## monoclinic hafnium oxide, $\mathrm{Mg_{Hf}}$–$\mathrm{C_{O}}$ complex, charge +1, spin 1/2, on the O site with 3 Hf at a mean 2.08 Å, about C1 symmetry, nucleus: Mg with 6 O at 1.97 to 2.46 Å and 1 C at 2.16 Å, part of the defect, 2.16 Å from the atom with the most spin
r2SCAN on HSE06 geometries results
quadrupole coupling eQVzz/h of ²⁵Mg: 10.8 MHz
net spin on the atom (in its Voronoi cell): 0.048 electrons

## rock-salt magnesium oxide, $\mathrm{V_{O}}$–$\mathrm{Li_{Mg}}$ complex, charge 0, spin 1/2, about C4v symmetry, nucleus: Mg with 5 O at 2.04 to 2.12 Å, 3.12 Å from the atom with the most spin, mean of 4 alike
DD-PBE0 on HSE06 geometries results
quadrupole coupling eQVzz/h of ²⁵Mg: 6.73 MHz
net spin on the atom (in its Voronoi cell): 0.131 electrons

## cubic boron nitride, $\mathrm{V_{N}}$–$\mathrm{Mg_{B}}$ complex, charge -1, spin 1/2, about Cs symmetry, nucleus: Mg with 3 N at 1.93 to 1.95 Å, part of the defect, 2.28 Å from the atom with the most spin
DD-PBE0 on HSE06 geometries results
quadrupole coupling eQVzz/h of ²⁵Mg: -12.3 MHz
net spin on the atom (in its Voronoi cell): 0.083 electrons

## wurtzite AlN in P63mc, Mg on Al's site next to S on N's site, charge +1, spin 1/2, about Cs symmetry, nucleus: Mg with 4 N at 1.97 to 2.41 Å and 1 S at 2.35 Å, part of the defect, 2.12 Å from the atom with the most spin
PBEsol on HSE06 geometries results
quadrupole coupling eQVzz/h of ²⁵Mg: -16.2 MHz
net spin on the atom (in its Voronoi cell): 0.021 electrons

## hexagonal gallium nitride, $\mathrm{Mg_{Ga}}$–$\mathrm{F_{N}}$ complex, charge 0, spin 1/2, about C1 symmetry, nucleus: Mg with 1 F at 1.99 Å and 3 N at 2.01 to 2.02 Å, part of the defect, 3.32 Å from the atom with the most spin
DD-PBE0 on HSE06 geometries results
remark: this charge is never the stable one
quadrupole coupling eQVzz/h of ²⁵Mg: 15.5 MHz
net spin on the atom (in its Voronoi cell): 0.030 electrons

## carbon in Fd-3m, $\mathrm{Mg_{C}}$–$\mathrm{Al_{C}}$ complex, charge +1, spin 1, about C3v symmetry, nucleus: Mg with 6 C at 1.99 to 2.25 Å and 1 Al at 2.12 Å, part of the defect, 1.99 Å from the atom with the most spin
DD-PBE0 on HSE06 geometries results
quadrupole coupling eQVzz/h of ²⁵Mg: -10.5 MHz
net spin on the atom (in its Voronoi cell): 0.100 electrons